- amorphous In-Ga oxide (In:Ga = 1:2), O atom (bonded to 2 In and 1 Ga; to 3 In and 1 Ga without the defect; 3.82 Å from the defect) at interstitial H (charge -1; as H on metal; nearest metals Ga at 1.8 Å, In at 2.0 Å, In at 2.7 Å, Ga at 3.2 Å and In at 3.4 Å): r2SCAN (remark: such values missed their lab check; a learned potential made the glass; usually not the lowest form at this charge) nuclear quadrupole coupling constant C_Q of ¹⁷O 3.93 MHz, η (EFG) 0.48
- hexagonal titanium (Ti) (P63/mmc, no. 194), Cl interstitial, ground-state configuration, Cl adjacent to 6 Ti: r2SCAN Cl LVM energy (lowest of 3 modes, fixed host) 42 meV, energy quantum of the second-highest of the three localised chlorine vibrations with the host held fixed 42 meV, vibrational quantum hν of Cl in a rigid host (stiffest of three modes) 46 meV
- perovskite BaZrO3 with 1 In for Zr and 1 Ta for Zr in 8 formula units, lowest arrangement found, stress-free, space group P-1, pseudocubic axes a ≤ b ≤ c: r2SCAN+rVV10 (remark: this method missed its lab check; its symmetry isn't settled) ω_soft (E ∥ a) 102 1/cm, soft phonon frequency for polarization along b 111 1/cm, soft TO mode frequency for E ∥ c 107 1/cm, relative contribution of the soft mode to the lattice dielectric constant along a 0.10, fraction of the b-axis ionic permittivity due to the soft mode 0.32, soft-mode share of the c-axis lattice permittivity 0.18
- bare C54-phase TiSi2(001), Mo atom (bonded to 6 C) of intact adsorbed Mo(CO)6, adsorption density 0.64 nm⁻²: PBEsol ΔSCF on r2SCAN+rVV10 geometries (remark: not checked against measurements; the thin slab distorts; the surface is metastable, as it has a lower form; at best metastable, as a reacted form is lower; less sure for a transition metal in a compound) Mo 3d5/2 core-level shift vs. Mo bonded to 6 C in gaseous molybdenum hexacarbonyl (adsorbate-free surface work function added) -3.00 eV
- InN (P63mc) with S on 6.25% of the N sites (2.0×10²¹ cm⁻³), periodic array of neutral dopants, at the undoped r2SCAN lattice, no spin-orbit coupling: HSE06 on r2SCAN geometries (remark: not checked against measurements) height of the Fermi level above the conduction band bottom in the undoped crystal with the same free-electron density and a uniform neutralising background 2.175 eV
- α-germanium, S–O complex (S_Ge–O_i), at the measured lattice, charge +1, Cs symmetry, local vibrational mode: the 3rd highest of 3: HSE06 (remark: the cell may be too small) harmonic mode frequency ω (64-site supercell, Brillouin zone sampled at one point) 310 1/cm
- rutile germania, Fe-on-Ge substitution, charge 0, spin 1, about D2h symmetry, nucleus: O with 1 Fe at 1.88 Å and 2 Ge at 1.89 Å, 1.88 Å from the atom with the most spin, mean of 2 alike: DD-PBE0 on HSE06 geometries Fermi contact hyperfine coupling a_iso of ¹⁷O 1.04 MHz, A_dip(¹⁷O) (A∥ = A_iso + 2A_dip) -3.68 MHz, ¹⁷O quadrupole coupling constant 8.39 MHz, local spin population from Voronoi analysis 0.012 electrons
- amorphous In-Ga oxide (In:Ga = 3:1), O atom (neighbours Ga at 1.88 Å (which has 6 O), In at 2.20 Å (5 O), In at 2.25 Å (6 O), In at 2.26 Å (6 O); 2.52 Å from the defect) at interstitial H (charge -1; as H on metal; nearest metals In at 1.8 Å, In at 1.9 Å, In at 3.0 Å, In at 3.1 Å and In at 3.1 Å): HSE06 on r2SCAN geometries (remark: such values missed their lab check; a learned potential made the glass; usually not the lowest form at this charge) nuclear quadrupole coupling constant C_Q of ¹⁷O -3.13 MHz, η (EFG) 0.67
- β-Si3N4 (10-10) surface without adsorbates, C atom (in C6H17HfN3; bonded to 3 H and N; 3.3 Å above the adsorbate-free surface's top heavy atom; one of 2 alike) of reacted Hf(NMe2)4 (split into C6H17HfN3 (on N and Si), H (on N) and C2H6N (on Si)), adsorption density 0.76 nm⁻²: PBEsol ΔSCF on r2SCAN+rVV10 geometries (remark: its lab check passed, but had no case like this; other products may be lower) C 1s core ionization energy (relative to the vacuum level of the surface with no adsorbate, calibrated using one experimental peak) 291.51 eV
- gas-phase protolysis Rh(EtCp)(cod) + N2H4 → Rh(NH2NH)(cod) + EtCpH, EtCpH: 1-ethylcyclopentadiene, cod: 1,5-cyclooctadiene: transition-state theory with Eckart tunneling on PBE0-D3(BJ)//ωB97X-D3(BJ) (remark: the same calculation in ωB97M-V missed its lab check on rates) log10 k at 100 °C (high-pressure limit, k in cm³ molecule⁻¹ s⁻¹) -31.5, log10 k at 200 °C (high-pressure limit, k in cm³ molecule⁻¹ s⁻¹) -28.0, log10 k at 300 °C (high-pressure limit, k in cm³ molecule⁻¹ s⁻¹) -25.6, log10 k at 400 °C (high-pressure limit, k in cm³ molecule⁻¹ s⁻¹) -24.0
- (10-10) surface of AlN with one OH group bound to each outermost aluminum atom and one hydrogen atom to each outermost nitrogen atom, W atom (in F6W; bonded to 6 F, and to O of the surface) of reacted WF6 (turned into F6OW (with O from the slab, on Al)), adsorption density 1.08 nm⁻²: r2SCAN on r2SCAN+rVV10 geometries (remark: the surface is metastable, as it has a lower form; other products may be lower; less sure, as electrons probably drifted into a level that the hole pulls down) final-state partial charge on W from Bader analysis, including the charge of the core hole 3.11 e, increase in the adsorbate's Bader electron population with the core hole (an overestimate of the charge transfer) 0.49
- aqueous [La(SO4)2(H2O)7]⁻, capped square antiprismatic, singlet, ligand bound by 2 sulfuryl O; ligand, in any protonation state: sulfate: ωB97M-V/SMD//B3LYP-D4 with no outer waters lowest Wiberg bond order from La to the ligand's sulfuryl O 0.34, highest Wiberg bond order from La to the ligand's sulfuryl O 0.37, lowest La–OH2 Wiberg bond index 0.23, highest Wiberg bond index (WBI) between La and a coordinated water molecule 0.25
- vacancy on the Si site near the interface of SiO2 and relaxed Si0.5Ge0.5 (001), 0.8 Å into the Si0.5Ge0.5 from interface 2, at a site bonded to 1 Ge + 2 O + 1 Si: HISS (remark: one site in one model; the defect moves or rebonds away from this site; the same calculation in HSE06 missed its lab check) Et − Ev (0/-1), Si0.5Ge0.5 0.42 eV, Et − Ev (-1/-2), Si0.5Ge0.5 0.97 eV
- α-cristobalite SiO2(101) with 4.9 single silanols per nm², band of the Si-O stretch of O bonded to Hf and Si (mixed with the Hf-O stretch of O bonded to Hf and Si; one mode per cell) at the reacting site after the step Hf-O-H* + AlMe3 → Hf-O-AlMe2* + CH4 (earlier: HfCl4 binds at O-H and loses Cl as HCl, then H2O replaces the grafted group's Cl with OH, releasing HCl (three times)), 1.6 nm² cell: r2SCAN+rVV10 (remark: the product may have lower forms) average bond length for the stretching mode 1.614 Å, Cartesian spring constant between the bonded atoms along the internuclear axis 25.6 eV/Å², fraction of the band's vibrational character from the assigned motion 65 %
- ZrO2(-111) (monoclinic, hydroxylated, bridging OH at 4.5 nm⁻²), intact adsorbed PhSH, adsorption density 0.75 nm⁻²: r2SCAN on r2SCAN+rVV10 geometries (remark: at best metastable, as a reacted form is lower) vacuum level (VL) shift due to the adsorbate, referenced to the adsorbate-free surface -0.28 eV
- rutile titania (P42/mnm, no. 136), Y-on-Ti substitution, charge 0, spin 1/2, about C1 symmetry, nucleus: Ti with 6 O at 1.83 to 2.11 Å, 2.11 Å from the atom with the most spin: HSE06 ⁴⁷Ti principal hyperfine coupling constant (smallest in magnitude) 2.68 MHz, ⁴⁷Ti principal hyperfine coupling constant (intermediate in magnitude) 3.08 MHz, ⁴⁷Ti hyperfine matrix eigenvalue with the largest absolute value 3.44 MHz, core spin-polarisation contribution to the ⁴⁷Ti Fermi contact term -0.96 MHz
- hydroxylated α-Al2O3(0001), with 15.3 bridging OH per nm², C atom (in a molecule with no bond to the surface; bonded to 2 H, N and C; one of 4 alike) of intact adsorbed SiH2(NEt2)2, coverage 0.73 per nm²: r2SCAN on r2SCAN+rVV10 geometries Bader atomic charge q(C) in the electronic ground state 0.38 e, final-state partial charge on C from Bader analysis, including the charge of the core hole -0.75 e, increase in the adsorbate's Bader electron population with the core hole (an overestimate of the charge transfer) 0.06, range of initial-state C 1s core-level shifts among like atoms (max − min) 0.08 eV
- Si(100)-(2×1), with one H on each dimer atom, one impact of a neutral 50 eV Ar atom, incident at 55° from the normal, on a line that passes 1.74 Å from H 1.4 Å above the top and 0.54 Å from H 1.4 Å above the top, slab at 0 K, at the moment of the greatest force on the projectile: PBEsol on r2SCAN geometries (remark: not checked against measurements; one trajectory, not a mean) relative potential energy (reference: substrate at rest, projectile far from the surface) 10.55 eV
- first transition state in the aqueous cleavage of the Mo-N bond of MoO2(OH)-NHMoO2OH (a cluster model of the oxidised surface of a nitride of Mo) by F⁻, 3 further explicit waters, etchant at 1 mol/L, a path on which the metal first binds the new group; at this point: Mo-F forms and H transfer: ωB97M-V/SMD//B3LYP-D4 Wiberg bond index of the Mo–N bond to the leaving group 0.58, net atomic charge of the molybdenum centre from intrinsic atomic orbitals 1.83 e, IAO atomic charge on the departing N atom -0.98 e, Wiberg bond order of the Mo–F bond being formed 0.10
- amorphous InGaZnO_x (In/Ga/Zn molar ratio 3/2/1), In atom (bonded to 6 O; 3.39 Å from the defect) at an O vacancy (charge +2; the missing O was bonded to 1 In and 2 Ga; nearest metals In at 2.3 Å, Ga at 2.3 Å, Ga at 2.4 Å, In at 2.9 Å and In at 3.4 Å): r2SCAN (remark: such values missed their lab check, which had only other elements; a learned potential made the glass; includes a lasting rearrangement of the glass) indium-115 quadrupolar coupling C_Q -81 MHz, η (EFG) 0.38
- rearranged form of amorphous InGaZnO4 with OH, recoil ejection of H from the surface, kick along the outward normal to the H atom, which has 1 H-O bond to the surface and is outermost, 1.16 nm² cell at 0 K: r2SCAN+rVV10 on r2SCAN geometries (remark: not checked against measurements; a learned potential made the glass) rigid dissociation energy for loss of neutral H (no atoms relaxed) 5.15 eV
- 4-atom Au cluster on the bare InP(110) surface, non-reacted adsorption configuration: r2SCAN+rVV10 (remark: this method missed its lab check; rests on an intact structure that is metastable against reacting with the surface; the flat form isn't level) heaped or upright minus flat-lying energy difference 0.74 eV
- monoclinic HfO2 (P21/c), N on O's site next to Ta on Hf's site, charge +1, spin 1/2, on the O site with 3 Hf at a mean 2.08 Å, about C1 symmetry: PBEsol on HSE06 geometries (remark: this charge is never the stable one) total spin-up minus spin-down population of the Hf atoms 0.00 electrons, total spin-up minus spin-down population of the N atoms 0.73 electrons, total spin-up minus spin-down population of the O atoms 0.28 electrons, total spin-up minus spin-down population of the Ta atoms -0.01 electrons
- AlSb (F-43m), Sb vacancy at the Al core of the 30° Shockley partial, Burgers vector 1/6⟨112⟩, line along ⟨110⟩, glide plane (111), core structure: glide set, with its core atoms paired along the line, one defect per 17.5 Å of line: r2SCAN (remark: not checked against measurements) +1/-1 charge-state transition energy in the bulk crystal, away from the dislocation, referenced to the bulk valence band edge 0.50 eV, -1/-3 charge-state transition energy in the bulk crystal, away from the dislocation, referenced to the bulk valence band edge 0.97 eV